Hf(OH)4(H2O)2 + HNO2 = Hf(NO2)(OH)3(H2O)3 (aqueous), ligand, in any protonation state: nitrite; r2SCAN-D4/SMD//B3LYP-D4 with 12 explicit outer waters (remark: not checked against measurements, and ωB97M-V/SMD's mean absolute error on binding constants is 1.8 log units); log10 of the equilibrium constant at 25 °C 1.9
hydroxylated wz-ZnO(0001) (5.6 μ-OH nm⁻²), surface Zn atom (bonded to 4 O; 1.4 Å below the surface's top heavy atom; one of 6 alike); r2SCAN ΔSCF on r2SCAN+rVV10 geometries (remark: the slab has an unscreened polarization field; its calibration, in a metal, may not carry over); core-level Zn 2p3/2 binding energy (from the vacuum level, calibrated to one measured line) 1024.38 eV
aqueous cleavage of the Si-O bond of Si(CH3)2(CH2OC(O)(C(CH3)(=CH2)))-OCH3 by OH⁻, 3 further explicit waters, etchant at 1 mol/L, associative path; ωB97M-V/SMD//B3LYP-D4 (remark: this method missed its lab check); electronic energy of the reactant complex relative to the separated reactants -40.7 kJ/mol; electronic energy of the first transition state relative to the separated reactants (Si-O forms) -16.7 kJ/mol; electronic energy of the intermediate relative to the separated reactants (adduct) -38.4 kJ/mol; electronic energy of the second transition state relative to the separated reactants (Si-O breaks) -22.5 kJ/mol; electronic energy of the product complex relative to the separated reactants -75.7 kJ/mol
H⁻ formation from gaseous AlH2(SiH3) by electron-induced ion-pair dissociation, leaving AlH(SiH3)⁺; B2GP-PLYP-D3(BJ)//ωB97X-D3(BJ) (remark: not checked against measurements); thermochemical threshold energy at 0 K 9.45 eV
H2O adsorbed on the Al/Co-terminated CoAl(110) surface; rev-vdW-DF2 (remark: this method missed its lab check); adsorption energy (negative if bound) -0.45 eV
wurtzite AlN (P63mc), W on Al's site, with the pure elements as reservoirs; r2SCAN with HSE06 band edges (remark: not checked against measurements); formation energy with Fermi level in mid gap 5.30 eV; most stable charge with Fermi level in mid gap 1 e
gas-phase dissociative electron attachment e⁻ + 4-ClC6H4NH2 → C6H6N (SMILES Nc1cc[c]cc1) + Cl⁻, parent molecule: 4-chloroaniline; r2SCAN-D4//ωB97X-D3(BJ) (remark: not checked against measurements); thermochemical threshold energy at 0 K 0.49 eV
clean NiAl(110) slab, N atom (in C6H18N3Si; bonded to 2 C and Si) of reacted SiH(NMe2)3 (split into C6H18N3Si (on Al and Ni) and H (on Ni)), coverage 1.08 per nm²; RPBE ΔSCF on r2SCAN+rVV10 geometries (remark: not checked against measurements; other products may be lower; the hole is probably overscreened in this small cell); core-level N 1s binding-energy shift (relative to N bonded to 2 C and Si in gaseous SiH(NMe2)3, after adding the adsorbate-free surface's work function) -0.26 eV
interstitial Cu solute atom in organically modified silicate glass (SiCOH) with two methyl groups to every three Si, Fermi level at mid-gap; DFT (r2SCAN) (remark: not checked against measurements; the glass is a bond-switching model); most stable charge state 1 e
O vacancy in amorphous In–Ga–Zn–O with a cation ratio In:Ga:Zn of 2:1:1, 171-atom sample no. 2, Fermi level at the conduction band minimum, against ½O2; DFT (r2SCAN) (remark: a learned potential made the glass; not checked against measurements; corrected for the glass's own relaxation); formation energy at the most stable site (charge +2) 1.69 eV
ruthenium (P6_3/mmc), [0001] step on the (10-10) surface, unreconstructed, terrace ending in a close pair of planes, one layer high, from the vicinal (6-1-50) surface with terraces 14.8 Å wide, lowest-energy edge termination in PBEsol, whose least coordinated atom is Ru with 7 neighbours; r2SCAN+rVV10 on rescaled PBEsol geometries (remark: this method missed its lab check; run without spin, though a magnetic state lies lower); step formation energy per period 1109 meV; step formation energy per length 260.8 meV/Å
silicon (Fd-3m), ordered alloy formed by replacing 1 out of every 16 Si atoms with Se, neutral Si15Se cell of symmetry F-43m, in shear on (111) along [11-2], other stresses relaxed; DFT (r2SCAN); strain normal to the plane (at 37.6% shear strain) 0.0 %; strain normal to the plane (at 38.5% shear strain) 0.0 %; strain normal to the plane (at 39.4% shear strain) -0.1 %
non-crystalline In–Ga–Zn oxide with [In]:[Ga]:[Zn] = 2:1:2, O atom (bonded to 1 In and 2 Zn; 3.06 Å from the defect) at interstitial H (charge -1; as H on metal; nearest metals In at 1.8 Å, Zn at 1.8 Å, In at 3.0 Å, Zn at 3.1 Å and Zn at 3.2 Å); DFT (r2SCAN) (remark: not checked against measurements; a learned potential made the glass; usually not the lowest form at this charge; without the cell's charged background, about 0.2 eV higher per unit of positive charge; with the core hole its sign may differ); initial-state O 1s binding-energy shift (relative to its element's mean in the defect-free film) -0.57 eV; initial-state O 1s binding-energy shift (relative to the same atom without the defect) 0.19 eV
bare Cu(111), tricarbonyl(trimethylenemethane)ruthenium adsorbed on a full inhibitor layer of methanesulfonic acid (bound by MeSO3H → CH3SO3* + ½ H2; 5.4 per nm²), 1.48 nm² cell; rev-vdW-DF2//r2SCAN+rVV10 (remark: not checked against measurements; the reference layer relaxed to a lower form); molecular adsorption energy (negative if bound) -0.42 eV
initially bare amorphous HfO2, after adsorbing 15.1 HCl per nm², 1.20 nm² cell; r2SCAN+rVV10 (remark: a rebuilt layer, which a real surface needn't reach; one patch of a glass that a learned potential made); mean Bader charge before the modification (surface Hf bonded to 1 Cl of the added atoms) 2.66 e; mean Bader charge after the modification (surface Hf bonded to 1 Cl of the added atoms) 2.70 e; mean length of the intact back bonds to O before the modification (surface Hf bonded to 1 Cl of the added atoms) 2.073 Å; mean length of the intact back bonds to O after the modification (surface Hf bonded to 1 Cl of the added atoms) 2.104 Å
adsorbed CN on alpha-cristobalite SiO2(101), 4.9 single SiOH/nm², coverage 0.61 per nm², intact; r2SCAN+rVV10 (remark: at best metastable, as a reacted form is lower in r2SCAN+rVV10); deformation energy of the surface 0.28 eV; deformation energy of the adsorbate 0.00 eV; interaction energy of the deformed adsorbate and surface -0.89 eV; nonlocal dispersion term of the adsorption energy -0.09 eV; zero-point energy change on adsorption 0.05 eV; highest harmonic wavenumber of the adsorbate 2164 cm-1
[Zn(C2H3O2)2(H2O)4]⁰(aq), octahedral, singlet, ligand bound by 2 carboxyl O; ligand, in any protonation state: acetate; B3LYP-D4/C-PCM with no outer waters; bond length from Zn to the ligand's carboxyl O 2.061 Å; shortest bond length from Zn to water 2.149 Å; longest bond length from Zn to water 2.195 Å
carbon (Fd-3m), substitutional Nb dopant, with the pure elements as reservoirs; hybrid DFT (HSE06) (remark: a hybrid suits this metal reservoir poorly; not checked against measurements); formation energy with Fermi level in mid gap 13.25 eV; most stable charge with Fermi level in mid gap 0.00 e; formation energy with Fermi level at valence band top (charge +1) 10.78 eV; formation energy with Fermi level at valence band top (charge 0) 13.25 eV
gas-phase reaction Zn(acac)2(NCMe) → Zn(acac)2 + MeCN, NCMe: acetonitrile, acac: acetylacetonato; PBE0-D3(BJ) (remark: a ligand is only loosely held); Zn-N distance to the leaving ligand in the reactant 4.992 Å; total Wiberg-Mayer bond order to the leaving ligand 0.00; Bader charge on the leaving ligand in the reactant -0.01 e; electronic dissociation energy to unrelaxed fragments 29 kJ/mol
3C-SiC (F-43m) with Ga on 1.56% of the C sites (7.6×10²⁰ cm⁻³), periodic array of neutral dopants, at the undoped r2SCAN lattice, no spin-orbit coupling; DFT (r2SCAN) (remark: not checked against measurements); computed mean energy of the majority-spin Ga p level in the gap (above the valence band edge) 0.88 eV; computed bottom of the majority-spin Ga p level in the gap (above the valence band edge) 0.51 eV; computed top of the majority-spin Ga p level in the gap (above the valence band edge) 1.14 eV; filling of the majority-spin Ga p level in the gap 100 %; share on Ga of the majority-spin Ga p level in the gap 29 %
SiBr3CH3* → SiBr3* + CH3* on Si-terminated NbSi2(10-12); RPBE//rev-vdW-DF2 (remark: not checked against measurements); reaction energy (each species adsorbed separately) -0.36 eV
amorphous InGaZnO4 of low density (4.75 g/cm³), O atom (bonded to 2 In and 1 Ga; 2.93 Å from the defect) at interstitial H (charge -1; as H on metal; nearest metals In at 1.9 Å, In at 1.9 Å, Ga at 3.2 Å, Ga at 3.2 Å and Zn at 3.3 Å); DFT (r2SCAN) (remark: not checked against measurements; a learned potential made the glass; usually not the lowest form at this charge; includes a lasting rearrangement of the glass; without the cell's charged background, about 0.2 eV higher per unit of positive charge; with the core hole its sign may differ); initial-state O 1s binding-energy shift (relative to its element's mean in the defect-free film) -0.38 eV; initial-state O 1s binding-energy shift (relative to the same atom without the defect) -0.25 eV
Al(Me-amd)(CH3)(ads) → Al(CH3)(ads) + Me-amd(ads) on Al3Sc(111) (Al/Sc-terminated), Me-amd: N,N'-dimethylacetamidinate; RPBE//rev-vdW-DF2 (remark: DFT didn't follow the whole path); activation barrier from the adsorbed reactant 0.49 eV
reactant complex of the gas-phase ligand exchange NiCp2 + AlCl3 → NiCpCl + AlCpCl2, triplet; ωB97X-D3(BJ); Ni-C distance (bond that the reaction breaks) 2.20 Å; Ni-C Mayer bond order (bond that the reaction breaks) 1.48; Al-Cl distance (bond that the reaction breaks) 2.12 Å; Al-Cl Mayer bond order (bond that the reaction breaks) 1.11; Ni-Cl distance (bond that the reaction forms) 3.60 Å; Ni-Cl Mayer bond order (bond that the reaction forms) 0.02
C DB (C3≡C•, central C on a top-layer Si site) near the SiO2/4H-SiC interface (polar faces, model 4), 0.9 Å into the 4H-SiC from interface 1, the Si face, (0001), of 4H-SiC against SiO2, total charge 0, reaction: C• + H2O → C-OH + H; r2SCAN+rVV10 (remark: one path at one site in one model; not checked against measurements); energy of the initial state relative to the neutral dangling bond alone and H2O in the gas -0.31 eV; energy of the transition state relative to the neutral dangling bond alone and H2O in the gas 1.92 eV; energy of the final state relative to the neutral dangling bond alone and H2O in the gas 1.21 eV
one N atom replacing one O atom in amorphous In-Ga-Zn oxide (In:Ga:Zn atomic ratio 3:2:1), at an O site originally bonded to Ga at 1.88 Å, Zn at 1.98 Å, In at 2.36 Å, In at 2.58 Å, Fermi level at the conduction band minimum, against ½N2 and ½O2; hybrid DFT (HSE06) (remark: a learned potential made the glass; not checked against measurements, and a related check on crystals missed; a single hole may be bound too weakly; one site in one model); formation energy (charge 0) 4.42 eV
4H-SiC(000-1) with bilayer-height steps and H termination away from the reaction site, reaction SiCl2(g) → SiCl2* (addition to dangling bonds; the Si atom bridges the two sites) at two neighbouring atoms of a step's edge (bare Si and bare Si), 2.62 nm² cell; HSE06-D3(BJ)//r2SCAN+rVV10 (remark: not checked against measurements; a structure isn't fully relaxed; its electronic state is in doubt); reaction energy (from the separated reactants to the product) -3.78 eV
β-gallium oxide (C2/m), N dopant on an O site neighboring an O vacancy, charge +2, spin 1/2, on the O site with 4 Ga at a mean 2.01 Å and the O site with 3 Ga at a mean 1.87 Å, about C1 symmetry, nucleus: O with 3 Ga at 1.82 to 1.99 Å, 2.57 Å from the atom with the most spin; hybrid DFT (HSE06); isotropic ¹⁷O hyperfine coupling a -37.7 MHz; axial ¹⁷O hyperfine coupling b (A∥ = a + 2b) -10.2 MHz; quadrupole coupling eQVzz/h of ¹⁷O 4.31 MHz; field-gradient asymmetry η 0.36; net spin on the atom (in its Voronoi cell) 0.059 electrons; net s spin on the atom (in its PAW sphere) 0.005 electrons
the gas-phase dissociative ionization e⁻ + SnMe2Br2 → SnMeBr2 + CH3⁺ + 2 e⁻; B2GP-PLYP-D3(BJ)//ωB97X-D3(BJ) (remark: not checked against measurements); thermochemical threshold energy at 0 K 12.56 eV
Ir(111) with a quarter monolayer of O adsorbed at fcc hollows in a (2×2) pattern, C atom (in C2H3O; bonded to O and C, and to O of the surface) of reacted acetic acid (split into C2H3O (on Ir and O) and OH (on Ir)), coverage 0.98 per nm²; PBEsol ΔSCF on r2SCAN+rVV10 geometries (remark: not checked against measurements; other products may be lower); core-level C 1s binding-energy shift (relative to C bonded to 2 O and C in gaseous AcOH, after adding the adsorbate-free surface's work function) -2.43 eV
gas-phase dissociative electron attachment e⁻ + SiF2(NEtMe) → SiF2⁻ + NEtMe; r2SCAN-D4//ωB97X-D3(BJ) (remark: not checked against measurements); thermochemical threshold energy at 0 K 1.64 eV
free-standing (111) slab of monoclinic (P21/c) Hf0.5Zr0.5O2 with 5 cation layers, Hf and Zr in alternate planes, with 1 × (3 O replaced by 2 N) on each face per 49 Å² cell; r2SCAN+rVV10 (remark: the same calculation in HSE06 missed its lab check; the k-mesh can miss a band edge); ionisation energy (from the bulk band edge, face with the higher vacuum level) 6.60 eV; ionisation energy (from the bulk band edge, face with the lower vacuum level) 6.51 eV